First-principles data

At the r²SCAN level, ScBO3 (space group Pnma) shows a modulus of rigidity (G) of 79 GPa and an E of 205 GPa. At the r²SCAN level, Ba₄Tb₈Rh₁₄Ir₉ (space group P2/m) shows a modulus of rigidity (G) of 42 GPa and an E of 114 GPa. According to r²SCAN, NiAgAl (space group P4mm) has a modulus of rigidity (G) of 55 GPa and an E of 145 GPa. According to r²SCAN, alpha-magnesium pyrovanadate (space group P2₁/c) has a modulus of rigidity (G) of 57 GPa and an E of 143 GPa.